Simulation summary

AuCu3Sn4 in P2/m, ε_[100] = +3%, uniaxial; PBEsol; longest Au bond length in the first coordination shell: 2.813 Å; mean lateral strain ε_lat: -0.813 %